compound & method & remark & E$_d$ (hopping, easiest direction) [eV] \\
\hline
Ni/Au(111) (single adatom, 3% biaxial compression) & GGA-PBEsol & not checked against measurements; the adatom is metastable, as it's lower once it enters or rearranges the surface & 0.100 \\